We ran r2SCAN+rVV10 on a-Si-Ba-O (cation ratio Si:Ba = 91:9) (remark: a learned potential made the glass) and found that its ε∞ is 2.28 and its static dielectric constant κ is 5.20.